Calculated properties

| Compound | Case | Functional | Remark | Result |
|---|---|---|---|---|
| β-Si₃N₄(0001) functionalized with NH₂ at 6.0/nm² and NH at 6.0/nm² | band of the antisymmetric C-H stretch of CH3 bonded to N (2 modes per cell) at the reacting site after the step N-H* + SiMe2(NMe2)2 → N-SiMe2(NMe2)* + HNMe2, 1.5 nm² cell | rev-vdW-DF2 | such values missed their lab check in r2SCAN+rVV10; the product may have lower forms | intensity-weighted band centre (harmonic) 3019 1/cm |
| cubic yttrium oxide | missing O atom, charge +1, spin 1/2, about C1 symmetry, nucleus: O with 4 Y at 2.21 to 2.37 Å, 2.21 Å from the atom with the most spin | DFT-HSE06 | - | PAW-sphere p spin population of the atom 0.014 electrons |
| wet-etch reaction in which aqueous F⁻ breaks the Si-H bond of a Si(GeH₃)F₂-H cluster modeling SiGe | 3 further explicit waters, etchant at 1 mol/L, associative path | ωB97M-V/C-PCM//B3LYP-D4 | this method missed its lab check | largest free energy barrier at 25 °C measured from the reactants or any preceding minimum 80.0 kJ mol⁻¹; decadic logarithm of the Eyring–Polanyi rate per bond in s⁻¹ at 25 °C with etchant at 1 mol dm⁻³ -1.2 |
| bare Ge(100) with tilted surface dimers in a p(2×2) arrangement | etch step (*Ge)2(*GeBr)GeBr → the surface without it + GeBr2(g) (GeBr2 leaving, with its neighbour's Br; once the site has reacted with 1 Br2), 1.28 nm² cell | r2SCAN+rVV10 | the saddle covers only part of the step | ΔZPE‡ -0.02 eV |
| Ga vacancy with added H near the interface of amorphous SiO₂ on amorphous InGaZnO₄ | 2.6 Å into the amorphous InGaZnO4 from interface 1 | DFT-r2SCAN | one site in one model; the glass itself may hold the carrier; includes a wider rearrangement of the stack; the same calculation in HSE06 missed its lab check | thermodynamic transition level ε(+2/+1) relative to the valence band maximum of amorphous InGaZnO₄ 0.31 eV; thermodynamic transition level ε(0/-2) relative to the valence band maximum of amorphous InGaZnO₄ 0.65 eV |
| *AlH₃Br → *AlH₂Br + *H on Al₃Ti(110) (Al-terminated) | - | harmonic transition-state theory on RPBE//rev-vdW-DF2 | - | log10(kf/s⁻¹) at 200 °C 12.1; log10(kf/s⁻¹) at 300 °C 12.3; log10(kf/s⁻¹) at 400 °C 12.5; log10 of the reverse rate constant in s⁻¹ at 300 °C, per site at unit coverages 11.5 |
| gas-phase reaction MoCl5 + C6H5OH → Mo(OC6H5)Cl4 + HCl | second reactant: a molecular model of a phenolic hydroxyl; surface modeled: an oxidised carbon mask, or a resist | ωB97X-D3(BJ) | - | length of the reacting Mo–Cl bond in the first reactant 2.28 Å; Mayer bond order of the reacting Mo-Cl bond in the first reactant 1.13; Hirshfeld charge of Mo in the first reactant 0.65 e; H–O bond length (reacting bond, second reactant) 0.96 Å; Mayer bond order (MBO) of the reactive H–O bond in the second reactant 0.96 |
| a-InZnO (In:Zn = 1:1) | O atom (bonded to 3 In and 2 Zn; to 2 In and 2 Zn without the defect; 2.60 Å from the defect) at an O vacancy holding two H (charge 0; as two H on metals; the missing O was bonded to 4 In; nearest metals In at 2.1 Å, In at 2.2 Å, In at 2.2 Å, In at 2.3 Å and Zn at 3.5 Å) | DFT-r2SCAN | not checked against measurements; a learned potential made the glass; with the core hole its sign may differ | initial-state O 1s core-level binding energy shift relative to the O average in the defect-free film -0.30 eV; O 1s binding energy shift in the initial-state approximation, relative to the same atom without the defect 0.00 eV |
| aqueous conversion of [NbO(C2H6O7P2)(OH)(H2O)2] (distorted octahedral, singlet, ligand bound by 2 phosphoryl O, protonated at alcohol O and phosphoryl O ×2) to [NbO(C2H6O7P2)(OH)(H2O)] (octahedral, singlet, ligand bound by 1 alcohol OH and 2 phosphoryl O, protonated at coordinated alcohol O and phosphoryl O ×2) | balanced by liquid water; ligand, in any protonation state: 1-hydroxyethane-1,1-diphosphonate | r2SCAN-D4/SMD//B3LYP-D4 with no outer waters | not checked against measurements | standard free energy change ΔG° at 25 °C 9.8 kJ mol⁻¹ |
| isolated slab with 6 metal-atom layers built from bulk P42/nmc Hf₀.₅Zr₀.₅O₂ in the (101) orientation | indexed on a 3.6 × 3.6 × 5.2 Å cell, Hf and Zr in alternate planes, bare, doped with 2 La for Hf and 1 O vacancy per 45 Å² cell, dopants in the second cation layer | r2SCAN on r2SCAN+rVV10 geometries | the same calculation in r2SCAN+rVV10 missed its lab check; the doped film is only metastable; includes the doped film's leaving its phase with the dopants in the middle | energy of segregation from the slab's innermost layers (negative when energetically favourable) 0.019 eV per La |
| NiAl(110)/WC-type TaN(0001) CSL heterointerface (Ta-terminated TaN) with interstitial N | one solute atom per 1.51 nm², matched at 13:20 surface cells, rotated by 16.1°, TaN strained by 1.5% and -0.6% | RPBE | the same calculation in r2SCAN missed its lab check; an idealized interface, with no sites tried inside the TaN; the conductor would break within itself first | change in Griffith work of interfacial separation per solute atom (Rice-Wang, negative if embrittling), solute on the NiAl fracture surface 1.03 eV |
| α-cristobalite SiO2(101) with 4.9 single silanols per nm² | reaction O-SiH(NMe2)2* + O3 → O-SiH(NMe2)(NMeCH2-OOOH)* (oxidant's insertion; following O-H* + SiH(NMe2)3 → O-SiH(NMe2)2* + HNMe2; the grafted Si is bonded to one O of the surface), 1.63 nm² cell | ωB97M-V//r2SCAN+rVV10 | not checked against measurements | energy of the product relative to the separated reactants -2.61 eV; product energy referenced to the separated reactants, at the energetically preferred site found -2.80 eV |